Calculated properties

Q: What does r2SCAN give for Ta4WMo3 (Pmmm)?
A: The ε″ (interband, 3 eV) is 19 and the ε″ (interband, 5 eV) is 19.